Simulation summary

| Formula | Symmetry | Case | Functional | Remark | Result |
|---|---|---|---|---|---|
| MgAg₂SiTeS₃ | Cm | - | DFT (r2SCAN) | - | shear sound speed (polycrystalline) 1.969 km/s; Debye characteristic temperature from elastic data 230.0 K |
| CaPt2GeSi | P4/nmm | (100) surface, 8.5 Å film | vdW-DF3-opt2 | doubtful: it includes the strain energy of another functional's geometry | surface energy σ 1.12 J/m2 |
| NiSi2P3 | Imm2 | - | DFT (r2SCAN) | - | electronic DOS in a window of about ±0.2 eV centered on the Fermi energy 0.220 states/eV per atom |
| ordered NbW₀.₅Mo₀.₅ | F4̄3m | - | DFT (r2SCAN) | - | V/N 16.7 Å³ per atom |
| TiPt3S3Te4Se | Cm | - | r2SCAN+D3(BJ) | - | electronic DOS in a window of about ±0.4 eV centered on the Fermi energy 0.234 states/eV per atom; mixing energy relative to TiPt₃S₃Se₅ and TiPt₃S₃Te₅ in the Cm structure 1.862 meV atom⁻¹ |
| Cs2Au4AsP | Amm2 | - | N12 | - | electron effective mass 0.20 m_e |
| Sn₂Si₄CGe₅ | R3 | Sb_Sn center (next to 4 Ge), 12.5% Sb | hybrid DFT (HSE06) | - | electronic DOS in a window of about ±0.4 eV centered on the Fermi energy 0.157 states/eV per atom |
| In₅GaP₄Sb₂ | P3m1 | Vac_In[0] center (site 5 of 5), 36-atom cell | r2SCAN+D3(BJ) | - | calculated electronic gap between occupied and empty levels 0.000 eV |
| Co₃PdNi₂(112̄0) surface | P3m1 | 6.3 Å film | DFT (PBEsol) | - | total magnetic moment per atom 1.19 μ_B/atom |
| K₂HOBr(100) surface | P2₁/m | 19.0 Å film | DFT-LDA | - | ionization energy 4.75 eV |
| CoPtGe₂ | P2₁/m | Fe_Co center, 1 in 8 | hybrid DFT (HSE06) | - | substitutional energy 1.22 eV |
| Ag2In2S3Te | C2 | As substituting for Te, 20% As | HISS | - | total spin moment m_s of the cell 1 μB; highest spin magnetic moment among all atomic sites 0.406 μB |